Simulation summary

| Formula | Case | Method | Remark | s-orbital spin population in the atom's PAW sphere [electrons] | p contribution to the atom's net spin in its projector augmented-wave (PAW) sphere [electrons] |
|---|---|---|---|---|---|
| amorphous InGaZnO4 (cooled at 3 K/ps) | O atom (neighbours Ga at 1.83 Å (which has 4 O), Zn at 1.87 Å (3 O), In at 2.16 Å (4 O); 2.63 Å from the defect) at an O vacancy holding two H (charge +1; as H2; the missing O was bonded to 1 In, 1 Ga and 1 Zn; nearest metals In at 2.1 Å, Zn at 2.4 Å, Zn at 2.9 Å, Ga at 3.0 Å and Ga at 3.2 Å) | HSE06 on r2SCAN geometries | a learned potential made the glass; it may ionize in a larger cell; this form is never the stable one in HSE06 | 0.012 | 0.038 |